- FeNi5Ga2 in I4/mmm: PBEsol (remark: doubtful: the cell and its end members may not have kept one structure) energy relative to the composition-weighted average of Fe3Ga and Ni3Ga in their Pm-3m forms 27.23 meV atom⁻¹